Calculations on the reaction Mo(CH2CHCHCH2)3(g) + 2 H2(g) → Mo(s) + CH2CHCHCH2(g) + 4 C2H4(g) with r2SCAN+rVV10//rev-vdW-DF2 (remark: this method missed its lab check, putting depositions too far uphill) yield a reaction energy from total electronic energies of 0.34 eV, a ΔrG at 200 °C, pi = 1 bar for every gas of -1.69 eV, a ΔrG at 300 °C, pi = 1 bar for every gas of -2.14 eV and a ΔrG at 400 °C, pi = 1 bar for every gas of -2.57 eV. Calculations on a Zn atom (bonded to 4 O; 3.25 Å from the defect) at an O vacancy (charge +2; the missing O was bonded to 2 In, 1 Ga and 1 Zn; nearest metals Zn at 2.5 Å, In at 2.5 Å, Ga at 2.7 Å, In at 2.8 Å and Zn at 3.1 Å) in amorphous InGaZnO4 with LAK on r2SCAN geometries (remark: such values missed their lab check; a learned potential made the glass) yield a QCC C_Q for Zn-67 of 18.7 MHz. Calculations on W(NtBu)2(NMe2)2 adsorbed on amorphous SiO2 with 4.1 Si-CH3 per nm² (coverage 0.34 per nm², intact) with r2SCAN+rVV10 (remark: one small patch, and a learned potential made the glass) yield a surface deformation energy of 0.02 eV, an adsorbate distortion energy of 0.03 eV, an adsorbate-surface interaction energy E_int at the adsorbed geometry of -0.91 eV and a nonlocal dispersion contribution to the adsorption energy of -0.67 eV. Calculations on conversion of the ring species cyclo[C(C)CHCHCHCH]* to cyclo[C(C)CCHCHCH]* with release of H* onto Rh(111) with harmonic transition-state theory on optB88-vdW//rev-vdW-DF2 (remark: the same calculation in rev-vdW-DF2 missed its lab check on barriers) yield a log10 of the forward rate constant in s⁻¹ at 200 °C of 3.1, a log10 of the forward rate constant in s⁻¹ at 300 °C of 5.0, a log10 of the forward rate constant in s⁻¹ at 400 °C of 6.3 and a log₁₀(k_−1/s⁻¹), reverse step, per site with θ = 1 for each reacting adsorbate, T = 300 °C of 8.5. With DFT (r2SCAN), we obtain for an O atom (bonded to 1 In and 3 Zn at 1.92 to 2.16 Å) in a-InZnO (In:Zn = 1:1) (pristine, quenched model 1) (remark: such values missed their lab check; a learned potential made the glass) a ¹⁷O quadrupole coupling C_Q (eQV_zz/h) of 2.36 MHz and an asymmetry ηQ of the quadrupole coupling tensor of 0.46. With transition-state theory on rev-vdW-DF2//r2SCAN+rVV10, we obtain for the reaction Cl* + BuSH → SBu* + HCl (BuSH = butanethiol) on (0001)-oriented β-Si3N4 surface functionalized with chlorine at 6.0 atoms/nm² and NH at 6.0 groups/nm² (in-plane cell area 1.50 nm², pressure of the gas 10 Pa) (remark: not checked against measurements) an Ea for desorption of the gaseous product (Arrhenius, 250 °C) of 0.13 eV and a log10[k_des(product) (s⁻¹)] at 250 °C of 12.9. Calculations on an isolated system of one neutral krypton atom and one neutral lanthanum atom (lowest-lying state found, measured from the free-atom dissociation limit) with scalar-relativistic LDA (remark: not checked against measurements) yield an interatomic potential at 1.4 Å of 58.30 eV, an interatomic potential at 1.5 Å of 40.92 eV, an interatomic potential at 1.6 Å of 28.60 eV, an interatomic potential at 1.8 Å of 13.87 eV, an interatomic potential at 2 Å of 6.596 eV and an interatomic potential at 2.2 Å of 3.003 eV. With PBEsol on r2SCAN geometries, we obtain for Si diffusion via vacancies in tetragonal TiAlN2 (I4_1/amd, tetragonal) (alloy with ordered site occupancy, diffusing atom at a N lattice site, forming a pair with a missing N atom) (remark: the same calculation in r2SCAN missed its lab check) a diffusion activation energy at constant vacancy concentration of 2.47 eV.